| formula | space group | case | theory | result |
|---|---|---|---|---|
| HfTiSi4 | F222 | - | PBE | DOS within ~0.4 eV of EF 0.344 states/eV per atom; ΔE_mix vs. Fddd TiSi2 and Fddd HfSi2 25.41 meV/atom |
| BaSrHfTaO6 | F-43m | substitutional antimony impurity at the tantalum site, sublattice concentration 1/4 | PBE | DOS within ~0.4 eV of EF 0.118 states/eV per atom |